Computed values

Formula & Space group & System & Theory & Remark & Result \\
\hline
Sc-doped polar orthorhombic ZrO$_2$ (Pca2₁) with Sc on 6.25% of cation sites and charge-compensating vacancies on 1.56% of O sites & - & (001) layer strained biaxially by 0%, random alloy modelled by a single Zr$_{30}$Sc$_2$O$_{63}$ SQS, no domain walls, long axis as 1 and polarization direction as 3, fluorite taken as the nonpolar reference & DFT-LDA & not checked against measurements & piezoelectric constant e33 -1.57 C/m²; piezoelectric constant e31 -0.88 C/m²; piezoelectric constant e32 -1.57 C/m²; piezoelectric constant e15 -0.13 C/m²; piezoelectric constant e24 0.77 C/m² \\
gas-phase reaction Ti(NMe2)3(OtBu) → Ti(NMe2)3(OH) + Me2C=CH2 & - & - & transition-state theory on ωB97M(2)//ωB97M-V & not checked against measurements & log10 of the high-pressure rate constant in s⁻¹ (200 °C) -14.0; log10 of the high-pressure rate constant in s⁻¹ (300 °C) -9.1; log10 of the high-pressure rate constant in s⁻¹ (400 °C) -5.7 \\
Al7BN8 & Cm & interstitial Mg, an ordered alloy & DD-RSH-CAM & the guest may have taken a host atom's site & distance from the Mg atom to its nearest neighbour, N (charge +1) 2.03 Å; distance from the Mg atom to its nearest neighbour, N (charge 0) 2.07 Å \\
dissociation of adsorbed Hacac into adsorbed acac and H on Ir(111) & - & Hacac: acetylacetone (enol), acac: acetylacetonate & harmonic transition-state theory on RPBE//rev-vdW-DF2 & - & log10 of the backward rate constant in s⁻¹ (300 °C, per site at unit coverages) 7.2; log10 of the reaction probability per collision from the gas (300 °C) -12.7 \\
hafnium dioxide & P4$_2$/nmc & oxygen-site carbon, under the most favourable growth conditions for the dopant, Δμ_C = 0 eV and Δμ_O = -4.55 eV relative to the elemental phases & r2SCAN with HSE06 band edges & an unsure finite-size correction; not checked against measurements & formation energy with Fermi level at valence band top (charge +6) -16.31 eV; formation energy with Fermi level in mid gap 2.79 eV \\
Si(110) surface with its remaining dangling bonds terminated by H & - & reaction Si2H6(g) → SiH3* + SiH3* (dissociative adsorption) at two bonded surface atoms (bare Si and bare Si), surface supercell of 1.25 nm² & transition-state theory on HSE06-D3(BJ)//r2SCAN+rVV10 with a CCSD(T) cluster correction & r2SCAN+rVV10 missed its lab check on barriers & log10 of the rate of crossing the barrier in s⁻¹ (from the gas at 1 Torr, per free site, 400 °C) 0.6; log10 of the rate of crossing the barrier in s⁻¹ (from the gas at 1 Torr, per free site, 600 °C) 0.9; log10 of the rate of crossing the barrier in s⁻¹ (from the gas at 1 Torr, per free site, 800 °C) 1.2; log10 of the rate of crossing the barrier in s⁻¹ (from the gas at 1 Torr, per free site, 1000 °C) 1.4; log10 of the rate constant of crossing the barrier in s⁻¹ (from the adsorbed state, 400 °C) 8.5; log10 of the rate constant of crossing the barrier in s⁻¹ (from the adsorbed state, 600 °C) 9.4 \\
gaseous Ta(O)H2⁻ & - & singlet, anion of: dihydridooxotantalum & ωB97X-D3(BJ) & a ground state's spin is unsure & harmonic wavenumber (mode 1 of 6 in ascending order) 218 cm-1; harmonic wavenumber (mode 2 of 6 in ascending order) 500 cm-1; harmonic wavenumber (mode 3 of 6 in ascending order) 585 cm-1; harmonic wavenumber (mode 4 of 6 in ascending order) 970 cm-1; harmonic wavenumber (mode 5 of 6 in ascending order) 1540 cm-1; harmonic wavenumber (mode 6 of 6 in ascending order) 1602 cm-1 \\
Sc-doped layered hexagonal AlN (16.7% of cation sites, layers held flat) & - & wz (0001) in-plane lattice, ε$_∥$ = -3%, 1 SQS, Al$_{40}$Sc$_8$N$_{48}$ & r2SCAN meta-GGA & not checked against measurements & energy relative to the wurtzite film 588.9 meV per formula unit \\
scandium-doped wurtzite AlN (41.7% of cation sites) & - & (0001) film biaxially strained by -1%, one Al$_{28}$Sc$_{20}$N$_{48}$ SQS, P reversal in 48 f.u., lowest path found, path unconstrained & r2SCAN meta-GGA & not checked against measurements & switching barrier 58.9 meV per formula unit \\
a-SiO$_2$ with 4.1 surface OH sites per nm² & - & band of the antisymmetric Si-O stretch of O bonded to two Si (one mode per cell) at the reacting site before the step O-SiHCl2* + H2O → O-SiHCl(OH)* + HCl (earlier: SiHCl3 binds at O-H and loses Cl as HCl), simulation cell of 1.5 nm² & DFT (PBEsol) & such values missed their lab check in r2SCAN+rVV10; one small patch, and a learned potential made the glass & harmonic wavenumber 1124 cm-1 \\
the reaction SiCl2CH3* → SiClCH3* + Cl* on Si-terminated ZrSi2(021) (axes c < a < b) & - & - & rev-vdW-DF2 & the barrier may be too low, as DFT didn't follow the whole path & Si-Cl distance in the transition state (breaking bond) 2.72 Å; magnitude of the transition state's imaginary frequency (rigid slab) 41 cm-1; net Bader charge on the adsorbate in the transition state -0.63 e; zero-point correction to the forward barrier -0.04 eV \\
step H$_2$* + F* → HF* + H* on the (111) facet of Rh & - & - & harmonic transition-state theory on r2SCAN+rVV10//rev-vdW-DF2 & the same calculation in rev-vdW-DF2 missed its lab check on barriers; the slab's lower magnetic state isn't used & log10 of the forward rate constant in s⁻¹ (200 °C, per site at unit coverages) 8.8; log10 of the forward rate constant in s⁻¹ (300 °C, per site at unit coverages) 9.3; log10 of the forward rate constant in s⁻¹ (400 °C, per site at unit coverages) 9.7; log10 of the backward rate constant in s⁻¹ (300 °C, per site at unit coverages) 7.6 \\
ligand exchange [Hf(OH)$_6$]²⁻ + C$_2$H$_2$O$_4$ → [Hf(C$_2$O$_4$)(OH)$_4$]²⁻ + 2 H$_2$O in water & - & ligand, in any protonation state: oxalate & ωB97M-V/SMD//B3LYP-D4 with no outer waters & not checked against measurements, and ωB97M-V/SMD's mean absolute error on binding constants is 8.1 log units & log10 of the equilibrium constant at 25 °C 26.4; standard Gibbs energy of reaction at 25 °C -150.7 kJ/mol \\
gas-phase protolysis NiCp2 + HCOOH → Ni(HCOO)Cp + CpH & - & - & r2SCAN-D4//ωB97X-D3(BJ) & the same calculation in ωB97M-V missed its lab check on transition metals' reaction enthalpies & reaction enthalpy at 298 K 43.4 kJ/mol \\
gas-phase dissociative electron attachment e⁻ + TaCl4(OEt) → TaCl3(OEt) + Cl⁻ & - & - & r2SCAN-D4//ωB97X-D3(BJ) & not checked against measurements & thermochemical threshold energy at 0 K 0.45 eV \\
breaking of the Si-N bond by OH⁻(aq) in SiN_x modeled as the cluster Si(NH$_2$)$_2$F-NHSiH$_3$ & - & 4 additional explicit water molecules, 1 M etchant, associative pathway, not the lowest path found & r2SCAN-D4/SMD//B3LYP-D4 & this method missed its lab check; ωB97M-V's Si-N barriers are far below those from measured etch rates & Gibbs energy barrier at 25 °C (largest rise from the reactants or any minimum reached first) 49.2 kJ/mol \\
cubic strontium titanium oxide & Pm-3m & interstitial arsenic & HSE06 hybrid DFT & this charge state isn't settled & distance from the As atom to its nearest neighbour, O (charge +5) 1.67 Å; distance from the As atom to its nearest neighbour, O (charge +3) 1.87 Å; distance from the As atom to its nearest neighbour, O (charge -1) 1.85 Å \\
reaction in which peracetic acid oxidizes the Ge–Si bond of the SiGe model cluster Ge(GeH$_3$)(SiH$_3$)(OH)–SiH$_3$ in water & - & stepwise oxidative pathway, 1 M etchant, 3 added explicit waters & r2SCAN-D4/SMD//B3LYP-D4 & this method missed its lab check & Gibbs energy of the reactant complex relative to the separated reactants (25 °C) 13.4 kJ/mol; Gibbs energy of the first transition state relative to the separated reactants (Si-O forms, 25 °C) 70.7 kJ/mol; Gibbs energy of the first intermediate relative to the separated reactants (with the bond whole, 25 °C) 57.4 kJ/mol; Gibbs energy of the second intermediate relative to the separated reactants (with the bond whole, 25 °C) 46.0 kJ/mol; Gibbs energy of the third transition state relative to the separated reactants (Ge-O forms, Ge-Si breaks and O-O breaks, 25 °C) 34.3 kJ/mol; Gibbs energy of the product complex relative to the separated reactants (25 °C) -420.1 kJ/mol \\
gaseous WF4Cl2⁻ & - & doublet, anion of: dichlorotetrafluorotungsten & ωB97X-D3(BJ) & - & smallest F-W-F angle 87 degrees; largest F-W-F angle 179 degrees \\
N on O's site in amorphous Ga-Zn oxide (Ga:Zn = 1:2) & - & at an O site originally bonded to Zn at 1.90 Å, Zn at 1.92 Å, Zn at 1.95 Å, Zn at 2.04 Å & HSE06 hybrid DFT & a learned potential made the glass; not checked against measurements, and a related check on crystals missed; a single hole may be bound too weakly; one site in one model & effective correlation energy U 0.37 eV \\
the reaction SiHBr* → SiBr* + H* on Si-terminated tetragonal WSi2(112) & - & - & harmonic transition-state theory on RPBE//rev-vdW-DF2 & the barrier may be too low, as DFT didn't follow the whole path & log10 of the backward rate constant in s⁻¹ (300 °C, per site at unit coverages) 5.8 \\
cleavage of the InH$_2$(CO)–H bond in gas-phase InH$_3$(CO) & - & - & CCSD(T)//ωB97X-D3(BJ) & not checked against measurements & bond dissociation energy at 0 K 3.09 eV \\
non-crystalline InGaZnO$_4$ formed by cooling at 3 kelvin per picosecond & - & O atom (neighbours Ga at 1.83 Å (which has 5 O), Zn at 2.03 Å (4 O), In at 2.14 Å (6 O), In at 2.25 Å (5 O); 3.19 Å from the defect) at an O vacancy (charge 0; the missing O was bonded to 2 In and 1 Ga; nearest metals Ga at 1.6 Å, In at 1.8 Å, In at 2.4 Å, Ga at 3.3 Å and Zn at 3.4 Å), broadened by 1 eV, energy scale aligned to the experimental peak of ZnO & r2SCAN with a full core hole & such values missed their lab check; a learned potential made the glass & onset of the O K-edge absorption (where the cross-section reaches 0.25 Mb) 532.28 eV; centroid of the O K-edge absorption (over 528 to 548 eV) 538.77 eV; peak energy of the O K-edge absorption (1st of 2 peaks) 534.9 eV; peak energy of the O K-edge absorption (2nd of 2 peaks) 540.3 eV \\
α-Al2O3 & R-3c & interstitial Au, net spin 0 μB at charge +1 and 1 μB at charge 0, in a metastable form at charge 0 & HSE06 hybrid DFT & one charge is never the lowest (negative U); it has rearranged away from the named sites; such values missed their lab check & relaxation energy (charge +1, from the geometry of charge 0) 2.03 eV; Huang Rhys factor (charge +1, from the geometry of charge 0) 57; effective phonon energy (charge +1, along the +1/0 configuration coordinate) 31 meV; effective phonon energy (charge 0, along the +1/0 configuration coordinate) 28 meV; emission width at 0 K (hole capture at charge 0) 0.66 eV \\